Calculated properties

DFT-PBEsol run on α-PbO2-type titanium dioxide, Y replacing Ti, 1 in every 8 substituted finished: net spin moment of the cell = 0.945 μB, largest spin moment on one atom = 0.122 μB
DFT-r2SCAN run on Al3Zn4 (P6_3/m, no. 176), (0001) slab, slab thickness = 6.9 Å finished: surface energy = 0.6 J/m²
DFT-PBEsol run on AsAuKRb (Ama2, no. 40), (110) slab, slab thickness = 7.3 Å finished: mean distance to the nearest neighbour = 2.880 Å, distance between the film's outermost nuclei = 5.795 Å, shortest distance between two atoms = 2.430 Å
GAM run on As4In7N2P (Imm2, no. 44), neutral native P interstitial, 28-atom simulation cell, with respect to the elemental phases (remark: doubtful: it includes the strain energy of another functional's geometry) finished: defect formation energy = 1.4 eV
DFT-PBEsol run on NiO4Te (P2_1/c, no. 14) finished: largest spin moment on one atom = 1.441 μB
DFT-PBEsol run on Cs2KIrF6 (Fm-3m) finished: lowest optical phonon at the zone centre (negative if imaginary) = 52.90 cm⁻¹
r2SCAN+SOC run on AlBaSi2Zn (I-4m2, no. 119) finished: density of states within about 0.4 eV of the Fermi level = 0.346 states/eV per atom
DFT (LDA) run on In2SbSe (P4/mmm, no. 123), (110) slab, slab thickness = 11.9 Å (remark: doubtful: it includes the strain energy of another functional's geometry) finished: surface energy = 0.4 J/m²
DFT-PBEsol run on Al5CoCu3 (C2, no. 5), Pb replacing Al (next to 4 Cu), 1 in every 20 substituted finished: density of states within about 0.4 eV of the Fermi level = 0.571 states/eV per atom, spin polarisation near the Fermi level = -32.01 %, largest spin moment on one atom = 0.984 μB
DFT-PBEsol run on Au4GeMg5 (P4/mmm, no. 123), (110) slab, slab thickness = 9.2 Å finished: work function = 4.0 eV
vdW-DF2 run on Br6CsPbTl (P312, no. 149), (11-20) slab, slab thickness = 15.1 Å finished: calculated smallest direct gap = 1.436 eV
optB86b-vdW run on As2Ga4PSb (Pm, no. 6), neutral Sb vacancy, 32-atom simulation cell, with respect to the elemental phases (remark: doubtful: it includes the strain energy of another functional's geometry) finished: defect formation energy = 1.7 eV
rev-vdW-DF2 run on TiBr2 (C2/m), sheet, 4 layers finished: ionization potential = 4.5 eV
Stillinger-Weber (force field) run on Cd3S2Se (Fdd2, no. 43) finished: volume = 26 Å³ per atom
DFT-r2SCAN run on Se4TaW (Pmma, no. 51), neutral Se vacancy (next to 2 Ta and 1 W), 24-atom simulation cell, with respect to the elemental phases (remark: doubtful: it includes the strain energy of another functional's geometry) finished: defect formation energy = 2.7 eV
HSE03 run on Ba2O6RuSr (R-3, no. 148), S replacing O, 1 in every 18 substituted (remark: not the ground state) finished: density of states within about 0.4 eV of the Fermi level = 0.038 states/eV per atom, spin polarisation near the Fermi level = 47.24 %, net spin moment of the cell = 6 μB, largest spin moment on one atom = 1.180 μB
DFT-HSE06 run on In2Al2P3As (P3m1), (11-20) surface, 10.1 Å film finished: mean distance to the nearest neighbour = 2.423 Å, distance between the film's outermost nuclei = 8.763 Å, shortest distance between two atoms = 2.308 Å
MN15 run on Cl2CuH4O4Pb2 (P4mm, no. 99), Br replacing Cl (1-fold site), 1 in every 4 substituted finished: calculated widest gap near the Fermi level = 4.481 eV, calculated gap between filled and empty levels = 4.481 eV, net spin moment of the cell = 2 μB, largest spin moment on one atom = 0.715 μB
rVV10 run on Ni3GeTe2 (P63/mmc), sheet, 2 layers finished: density of states within about 0.2 eV of the Fermi level = 0.658 states/eV per atom
DFT-PBEsol run on WAu2 (Cmcm) finished: density of states within about 0.4 eV of the Fermi level = 0.740 states/eV per atom
r2SCAN+rVV10 run on Mn3O6Re (P2_1/c, no. 14), (010) slab, slab thickness = 10.5 Å (remark: not the ground state; doubtful) finished: electron affinity = 4.8 eV
DFT-HSE06 run on Ba3O9TiZr2 (P-3m1, no. 164), Gd replacing Ba (site 2 of 2), 1 in every 9 substituted finished: calculated widest gap near the Fermi level = 4.186 eV, calculated gap between filled and empty levels = 0.000 eV
DFT-PBEsol run on Ac3IO4 (P4/mmm, no. 123), neutral I vacancy, supercell size: 32 atoms (remark: doubtful) finished: net spin moment of the cell = 0.111 μB, largest spin moment on one atom = 0.003 μB
DFT-r2SCAN run on SbScTe3 (Pnma, no. 62), (010) slab, slab thickness = 8.4 Å finished: electron affinity = 4.2 eV
DFT (LDA) run on gamma-Ba4O9Ta2 (P6_3/m, no. 176), Hf replacing Ba (site 2 of 3), 1 in every 8 substituted (remark: doubtful: it includes the strain energy of another functional's geometry) finished: substitution energy = -0.8 eV
DFT-r2SCAN run on N2TaY (Pnma, no. 62) finished: volume = 13 Å³ per atom
vdW-DF2 run on InNaO6Si2 (C2/c, no. 15), (001) slab, slab thickness = 7.7 Å finished: electron affinity = 4.8 eV
DFT-PBEsol run on Ba2Sr7, (10-11) film, about 10 Å thick ({811} on the underlying cubic axes), with Eu for the outermost Sr finished: calculated band gap = 0.0 eV
DFT-PBEsol run on CN2OSn2 (Pccn, no. 56), Cl replacing O, 1 in every 8 substituted finished: calculated gap between filled and empty levels = 0.179 eV
DFT-r2SCAN run on CuMg3RhY3Zn (P3, no. 143), Zr replacing Y, 1 in every 9 substituted finished: substitution energy = 0.5 eV
SOGGA run on AlMg2NaSe4 (I-42m, no. 121), (100) slab, slab thickness = 6.3 Å (remark: doubtful: it includes the strain energy of another functional's geometry) finished: surface energy = 0.6 J/m²
DFT-PBEsol run on CoRh4V4 (I4/mmm, no. 139), (001) slab, slab thickness = 7.3 Å finished: density of states within about 0.2 eV of the Fermi level = 1.365 states/eV per atom